First-principles data

When a sulfur substitutional on nitrogen adjacent to a cadmium substitutional on gallium in GaN (charge 0, atom: S with 3 Ga at 2.22 to 2.23 Å and 1 Cd at 2.42 Å, part of the defect) is calculated with r2SCAN meta-GGA, the QTAIM atomic charge of S in the ground state is -1.01 e. We ran RPBE//rev-vdW-DF2 on CHCF2 adsorbed on Rh(100) (remark: the same calculation in rev-vdW-DF2 missed its lab check) and found that its ΔE$_{form}$ with CH$_{4}$, HF and H$_{2}$ gases as the energy reference is 3.99 eV. We ran r2SCAN meta-GGA on an O atom (bonded to 1 In and 3 Ga; 2.72 Å from the defect) at an O vacancy holding two H (charge +2; as one H on metal and a hydroxyl; the missing O was bonded to 3 Ga; nearest metals Ga at 1.8 Å, Ga at 2.3 Å, Ga at 2.7 Å, Ga at 3.0 Å and Ga at 3.0 Å) in amorphous In-Ga oxide (In:Ga = 1:2) (remark: not checked against measurements; a learned potential made the glass; without the cell's charged background, about 0.2 eV higher per unit of positive charge; with the core hole its sign may differ) and found that its initial-state O 1s core-level shift (CLS) from the mean O binding energy in the defect-free film is 0.79 eV and its initial-state contribution to the O 1s binding energy shift, referenced to the same atom with no defect present is 0.03 eV. We ran HSE06-D3(BJ) on r²SCAN+rVV10 geometries on single S atom on free-standing h-BN (monolayer), four-atom vacancy of one N and its three neighbours, 6 rim atoms → O (remark: r2SCAN+rVV10 missed the one such barrier measured; a lower path may be missing; the atom probably desorbs more easily than it passes; partly strain, at r2SCAN+rVV10's lattice constant) and found that its activation energy for crossing the sheet from the site where it lands is 0.98 eV. We ran transition-state theory on PBEsol with r²SCAN+rVV10's prefactor on one Co adatom on 0.25 ML C/Ir(111) (remark: not checked against measurements; the added element's arrangement is assumed) and found that its single-path hopping rate in the most favourable direction at 25 °C is 2e-18 s⁻¹, its single-path hopping rate in the most favourable direction at 100 °C is 3e-12 s⁻¹, its single-path hopping rate in the most favourable direction at 250 °C is 3.3e-05 s⁻¹ and its single-path hopping rate in the most favourable direction at 400 °C is 0.26 s⁻¹. We ran HSE06-D3(BJ) on r²SCAN+rVV10 geometries on ZrSSe/SnS$_{2}$ heterobilayer (top/bottom) in AbC/BaC stacking, upper layer Se-Zr-S bottom to top (stacking notation starts at the bottom, capitals mark anions, common in-plane lattice imposed on the layers) (remark: not checked against measurements; sensitive to the layer spacing, which this method didn't relax) and found that its total energy relative to the AbC AcB stacking is -14.48 meV per unit cell. When a missing silicon atom adjacent to a germanium substitutional on silicon in 4H-CSi (hh configuration (hexagonal Si site + hexagonal Si site), total magnetic moment 3 μB for q = -1 and 2 μB for q = -2, metastable configuration for q = -2) is calculated with HSE06 hybrid DFT (remark: the spin is unsure; the pair isn't bound at some charges), the configuration coordinate displacement ΔQ for the -1/-2 transition is 0.80 amu^½ Å and the largest single-atom relaxation between charge states -1 and -2 is 0.06 angstrom. We ran HSE06 hybrid DFT on a scandium substitutional on hafnium adjacent to a niobium substitutional on hafnium in monoclinic HfO$_{2}$ (charge +1, spin 1/2, about C1 symmetry, nucleus: Hf with 7 O at 2.03 to 2.23 Å, 2.15 Å from the atom with the most spin) (remark: the isotropic part lacks core polarization) and found that its isotropic hyperfine coupling constant of ¹⁷⁷Hf is -18.2 MHz and its ¹⁷⁷Hf anisotropic hyperfine parameter b (A∥ = a + 2b) is -0.72 MHz. When interstitial B in Ga7AlAs8 (F-43m) (an ordered alloy) is calculated with r2SCAN meta-GGA, the Bader charge of the B atom in charge state +1 is -0.10 e and the Bader charge of the B atom in charge state -1 is -0.34 e. When an In atom (bonded to 6 O; 3.20 Å from the defect) at interstitial H (charge +1; as a hydroxyl; nearest metals In at 2.5 Å, In at 2.6 Å, Ga at 2.6 Å, Zn at 2.7 Å and In at 2.7 Å) in amorphous mixed oxide of indium, gallium and zinc in the atomic proportions 2:1:3 is calculated with r2SCAN meta-GGA (remark: such values missed their lab check, which had only other elements; a learned potential made the glass), the C_Q(¹¹⁵In) is -337 MHz and the η$_{Q}$ is 0.78. We ran HSE06 on r²SCAN geometries on an O atom (bonded to 1 In and 2 Zn; 3.90 Å from the defect) at interstitial H (charge +1; as a hydroxyl; nearest metals Ga at 2.5 Å, Zn at 2.6 Å, Ga at 2.7 Å, In at 2.7 Å and In at 2.8 Å) in amorphous mixed oxide of indium, gallium and zinc in the atomic proportions 1:1:2 (remark: such values missed their lab check; a learned potential made the glass; includes a lasting rearrangement of the glass) and found that its ¹⁷O quadrupolar coupling constant C_Q is 5.51 MHz. When a surface Ta atom (bonded to 5 N, and to Cl of the adsorbate; 0.5 Å below the adsorbate-free surface's top heavy atom) beside adsorbed atomic Cl on clean cubic TaN(100) in a distorted geometry (adsorbed at an areal density of 0.65/nm²) is calculated with r²SCAN+rVV10 (remark: the thin slab distorts; the surface is metastable, as it has a lower form), the min. Ta-N bond distance is 2.19 angstrom, the distance from Ta to its farthest bonded N neighbor is 2.35 angstrom and the Ta–Cl bond length to the adsorbate is 2.40 angstrom.